Simulation summary

Rh6CoPt2 (C2/m), (100) surface, 5.4 Å film by r2SCAN → vacuum work function 4.71 eV
Pd8In (I4/mmm), (110) surface, 11.8 Å film by LDA → vacuum work function 5.29 eV
CsBH$_{4}$(001) (F-43m), 10.8 Å slab by PBEsol → calculated direct band gap 5.353 eV
Y3GaSe2 (Immm), (010) surface, 8.6 Å film by HSEsol → vacuum work function 3.39 eV
Ta$_{4}$CoP (I422) by PBEsol+DMFT → largest persistent d-electron local moment in the paramagnet 0.116 Bohr magnetons, maximum short-time (τ = 0) d-shell moment 1.460 Bohr magnetons
Sr$_{2}$Pt$_{4}$PdGa$_{3}$ (P-4m2), Cd$_{\mathrm{Ga}}$ (8-fold site), sublattice concentration 1/12 by r2SCAN+SOC → DOS within ~0.4 eV of E$_{F}$ 0.387 states/eV per atom
W5RuPt4 (P4/mmm) by LDA → DOS within ~0.2 eV of E$_{F}$ 0.621 states/eV per atom
Mg3Ir2RhSn3 (P-62m), neutral Rh interstitial, 27-atom cell, from the pure elements by rev-vdW-DF2 (remark: doubtful: it includes the strain energy of another functional's geometry) → formation enthalpy 2.23 eV
W$_{6}$Si$_{3}$C$_{2}$N (P2) by PET-MAD-S 1.6 (machine-learned potential) → G$_{VRH}$ 116.2 GPa, VRH-averaged elastic modulus E 305.4 GPa, maximum zone-centre vibrational frequency of the computational cell 677.2 cm⁻¹, mixing energy relative to W$_{2}$SiN and W$_{2}$SiC in the Pmm2 structure -10.11 meV atom⁻¹, isotropic Poisson ratio (VRH) 0.314, longitudinal acoustic velocity (polycrystalline average) 5.716 km/s
Ti$_{5}$Te$_{4}$ (I4/m), Ta$_{\mathrm{Ti}}$ (12-fold site), sublattice concentration 1/15 by PBEsol → DOS within ~0.4 eV of E$_{F}$ 0.756 states/eV per atom
baddeleyite-type TaNO, Co$_{\mathrm{Ta}}$, sublattice concentration 1/8 by r2SCAN → calculated largest energy gap near the Fermi level 0.932 eV, calculated energy of the lowest unoccupied state relative to the highest occupied state 0.932 eV; vs expt.: undoped TaNO (P21/c): band gap = 2.5 eV (approximate value)
HfTaMn$_{2}$(110) (P4/mmm), 8.7 Å slab by r2SCAN (remark: doubtful: it includes the strain energy of another functional's geometry) → surface energy γ 2.28 J/m²
Mg$_{4}$La$_{4}$N$_{4}$SO$_{3}$ (Cm) by r2SCAN → enthalpy of formation -1.93 eV atom⁻¹
PdTeSe (P2$_{1}$/m), neutral Se$_{\mathrm{i}}$, simulation box of 48 atoms by HSE06 → DOS within ~0.4 eV of E$_{F}$ 0.386 states/eV per atom
Mg$_{5}$Y(101) (P4/mmm), 13.3 Å slab by TM → vacuum work function 3.60 eV
Rh$_{5}$Zn, thin film exposing the (101) face, film thickness ~10 Å, {331}-oriented with respect to the parent cubic axes, Pt in place of the outermost Rh by r2SCAN → vacuum work function 4.94 eV